Simulation summary

RuCoCu₄Au₃ [#44] by DFT (PBEsol) (remark: doubtful: the cell and its end members may not have kept one structure) => ΔE_mix vs. I4/mmm RuCu₄Au₄ and I4/mmm RuCo₄Cu₄ 23.40 meV atom⁻¹